Computed values

compound & case & theory & minimum interatomic distance between Hf of the adsorbed molecule and Ru of the substrate surface [angstrom] & minimum interatomic distance between I of the adsorbed molecule and Ru of the substrate surface [angstrom] & largest relative Hf–I bond length change (elongation) in the adsorbed molecule [%] & total Bader charge of the adsorbed molecule [e] \\
\hline
bare Ru(0001) & HfI4 adsorbed, 1.01 nm² cell & r²SCAN+rVV10 & 2.44 & 2.74 & 19 & 0.06 \\